DFT results

Q: What does PBEsol give for ScIrRu2 [P4/mmm]?
A: The ΔH_f is -0.22 eV atom⁻¹.